{"formula": "Hg2As3Br", "sg": "C2/c", "xc": "r2SCAN and r2SCAN+rVV10", "high-frequency dielectric constant": 11.7, "ε_ion": 7.68, "refractive index n": 3.42, "optical birefringence": 0.374, "optical reflectivity at photon energies below Eg": 0.300, "αe [Å³ per formula unit]": 28.5}
{"formula": "TaInMnO6", "sg": "P4_2nm", "xc": "HSE06", "high-frequency dielectric constant": 5.54, "refractive index n": 2.35, "optical birefringence": 0.107, "optical reflectivity at photon energies below Eg": 0.163, "αe [Å³ per formula unit]": 14.5}
{"formula": "TiFeLaCaO6", "sg": "Pc", "xc": "r2SCAN+U and HSE06", "high-frequency dielectric constant": 5.07, "ε_ion": 39.1, "refractive index n": 2.25, "optical birefringence": 0.011, "optical reflectivity at photon energies below Eg": 0.148, "αe [Å³ per formula unit]": 16.2}
{"formula": "C2H10CeCl3O3", "sg": "P-1", "xc": "HSE06", "high-frequency dielectric constant": 2.65, "refractive index n": 1.63, "optical birefringence": 0.095, "optical reflectivity at photon energies below Eg": 0.057, "αe [Å³ per formula unit]": 19.1}
{"formula": "CsVO5Se", "sg": "P2_1", "xc": "HSE06", "high-frequency dielectric constant": 2.97, "refractive index n": 1.72, "optical birefringence": 0.047, "optical reflectivity at photon energies below Eg": 0.070, "αe [Å³ per formula unit]": 14.0}
{"formula": "Ta2NiSr3O9", "sg": "P-3m1", "xc": "HSE06", "high-frequency dielectric constant": 4.11, "refractive index n": 2.03, "optical birefringence": 0.013, "optical reflectivity at photon energies below Eg": 0.115, "αe [Å³ per formula unit]": 23.3}
{"formula": "WNa4O5", "sg": "P-1", "xc": "r2SCAN", "high-frequency dielectric constant": 3.18, "ε_ion": 8.96, "refractive index n": 1.78, "optical birefringence": 0.089, "optical reflectivity at photon energies below Eg": 0.079, "αe [Å³ per formula unit]": 11.9}
{"formula": "PtRb2S2", "sg": "Immm", "xc": "r2SCAN and r2SCAN+rVV10", "high-frequency dielectric constant": 4.98, "ε_ion": 2.86, "refractive index n": 2.23, "optical birefringence": 0.784, "optical reflectivity at photon energies below Eg": 0.145, "αe [Å³ per formula unit]": 17.5}
{"formula": "ABW-type AlRbSiO4", "xc": "r2SCAN", "high-frequency dielectric constant": 2.39, "ε_ion": 4.76, "refractive index n": 1.54, "optical birefringence": 0.005, "optical reflectivity at photon energies below Eg": 0.046, "αe [Å³ per formula unit]": 8.10, "experimental value": "refractive index 1.53 (at 589 nm, in the basal plane)"}
{"formula": "C2H2CaO4", "sg": "P4_32_12", "xc": "HSE06", "high-frequency dielectric constant": 2.36, "refractive index n": 1.53, "optical birefringence": 0.027, "optical reflectivity at photon energies below Eg": 0.044, "αe [Å³ per formula unit]": 7.64}
{"formula": "CoAg3F6", "sg": "P2_1/c", "xc": "r2SCAN+U and HSE06", "high-frequency dielectric constant": 3.13, "ε_ion": 5.91, "refractive index n": 1.77, "optical birefringence": 0.061, "optical reflectivity at photon energies below Eg": 0.077, "αe [Å³ per formula unit]": 13.5}
{"formula": "Er2CaS4", "sg": "Pnma", "xc": "HSE06", "high-frequency dielectric constant": 5.34, "refractive index n": 2.31, "optical birefringence": 0.097, "optical reflectivity at photon energies below Eg": 0.157, "αe [Å³ per formula unit]": 22.9}
{"formula": "low-temperature PbTl3Br5", "xc": "HSE06", "high-frequency dielectric constant": 5.11, "refractive index n": 2.26, "optical birefringence": 0.019, "optical reflectivity at photon energies below Eg": 0.149, "αe [Å³ per formula unit]": 40.1}
{"formula": "Mn3Cu2O8", "sg": "C2/m", "xc": "r2SCAN+U and HSE06", "high-frequency dielectric constant": 6.27, "ε_ion": 7.17, "refractive index n": 2.50, "optical birefringence": 0.400, "optical reflectivity at photon energies below Eg": 0.184, "αe [Å³ per formula unit]": 19.9}
{"formula": "CaZnAsO5H", "sg": "P2_12_12_1", "xc": "HSE06", "high-frequency dielectric constant": 3.10, "refractive index n": 1.76, "optical birefringence": 0.026, "optical reflectivity at photon energies below Eg": 0.076, "αe [Å³ per formula unit]": 9.85, "experimental value": "refractive index 1.783 (austinite, at 589 nm, greatest principal value)"}
{"formula": "ZnH4C4O4", "sg": "C2/c", "xc": "r2SCAN", "high-frequency dielectric constant": 2.47, "ε_ion": 1.40, "refractive index n": 1.57, "optical birefringence": 0.140, "optical reflectivity at photon energies below Eg": 0.049, "αe [Å³ per formula unit]": 10.5}
{"formula": "SrMoB2O6", "sg": "R-3", "xc": "HSE06", "high-frequency dielectric constant": 3.49, "refractive index n": 1.87, "optical birefringence": 0.199, "optical reflectivity at photon energies below Eg": 0.091, "αe [Å³ per formula unit]": 12.7}
{"formula": "Ca2InNbO6", "sg": "P21/c", "xc": "r2SCAN", "high-frequency dielectric constant": 4.38, "ε_ion": 22.4, "refractive index n": 2.09, "optical birefringence": 0.027, "optical reflectivity at photon energies below Eg": 0.125, "αe [Å³ per formula unit]": 15.8}
{"formula": "OsCsO3N", "sg": "Pnma", "xc": "r2SCAN", "remark": "has imaginary modes", "high-frequency dielectric constant": 2.77, "ε_ion": 2.62, "refractive index n": 1.67, "optical birefringence": 0.034, "optical reflectivity at photon energies below Eg": 0.062, "αe [Å³ per formula unit]": 11.0}
{"formula": "orthorhombic As2O5", "xc": "HSE06", "high-frequency dielectric constant": 3.23, "refractive index n": 1.80, "optical birefringence": 0.045, "optical reflectivity at photon energies below Eg": 0.081, "αe [Å³ per formula unit]": 8.71}
{"formula": "TaFe3Ba3Si2O14", "sg": "P321", "xc": "HSE06", "high-frequency dielectric constant": 3.53, "refractive index n": 1.88, "optical birefringence": 0.074, "optical reflectivity at photon energies below Eg": 0.093, "αe [Å³ per formula unit]": 36.5}
{"formula": "Ba3Sr3Bi2N2", "sg": "P63/mmc", "xc": "r2SCAN and r2SCAN+rVV10", "high-frequency dielectric constant": 9.38, "ε_ion": 19.8, "refractive index n": 3.06, "optical birefringence": 0.035, "optical reflectivity at photon energies below Eg": 0.258, "αe [Å³ per formula unit]": 54.0}
{"formula": "BaOCNI", "sg": "Pnma", "xc": "r2SCAN", "high-frequency dielectric constant": 3.28, "ε_ion": 4.21, "refractive index n": 1.81, "optical birefringence": 0.119, "optical reflectivity at photon energies below Eg": 0.083, "αe [Å³ per formula unit]": 12.3}
{"formula": "CsKNa2Li12Si4O16", "sg": "I4/m", "xc": "r2SCAN", "high-frequency dielectric constant": 2.63, "ε_ion": 7.12, "refractive index n": 1.62, "optical birefringence": 0.011, "optical reflectivity at photon energies below Eg": 0.056, "αe [Å³ per formula unit]": 32.3}
{"formula": "BaSCNCl", "sg": "P2_1/m", "xc": "HSE06", "high-frequency dielectric constant": 3.16, "refractive index n": 1.78, "optical birefringence": 0.291, "optical reflectivity at photon energies below Eg": 0.078, "αe [Å³ per formula unit]": 11.8}
{"formula": "LuAlO3", "sg": "Imma", "xc": "r2SCAN", "high-frequency dielectric constant": 3.90, "ε_ion": 25.2, "refractive index n": 1.97, "optical birefringence": 0.060, "optical reflectivity at photon energies below Eg": 0.107, "αe [Å³ per formula unit]": 5.82, "experimental value": "LuAlO3 (Pnma): refractive index 1.94 (single crystal, at 365 nm, Ce-activated)"}
{"formula": "Sn4TeS3", "sg": "Pm", "xc": "r2SCAN and r2SCAN+rVV10", "high-frequency dielectric constant": 15.2, "ε_ion": 17.5, "refractive index n": 3.90, "optical birefringence": 0.298, "optical reflectivity at photon energies below Eg": 0.351, "αe [Å³ per formula unit]": 42.2}
{"formula": "GdNiSb", "sg": "F-43m", "xc": "HSE06", "high-frequency dielectric constant": 15.6, "refractive index n": 3.95, "optical birefringence": 0.000, "optical reflectivity at photon energies below Eg": 0.355, "αe [Å³ per formula unit]": 12.8}
{"formula": "BiMg2BaSb", "sg": "P3m1", "xc": "HSE06", "high-frequency dielectric constant": 9.62, "refractive index n": 3.10, "optical birefringence": 0.009, "optical reflectivity at photon energies below Eg": 0.263, "αe [Å³ per formula unit]": 29.2}
{"formula": "Bi2DyO4Cl", "sg": "P4/mmm", "xc": "r2SCAN", "high-frequency dielectric constant": 5.09, "ε_ion": 19.1, "refractive index n": 2.26, "optical birefringence": 0.146, "optical reflectivity at photon energies below Eg": 0.149, "αe [Å³ per formula unit]": 18.4}
{"formula": "CH5MnO4P", "sg": "Pnma", "xc": "r2SCAN+rVV10 and HSE06", "high-frequency dielectric constant": 2.47, "ε_ion": 2.64, "refractive index n": 1.57, "optical birefringence": 0.029, "optical reflectivity at photon energies below Eg": 0.049, "αe [Å³ per formula unit]": 9.28}
{"formula": "LaSb5O12", "sg": "R-3m", "xc": "HSE06", "high-frequency dielectric constant": 3.91, "refractive index n": 1.98, "optical birefringence": 0.027, "optical reflectivity at photon energies below Eg": 0.108, "αe [Å³ per formula unit]": 30.0}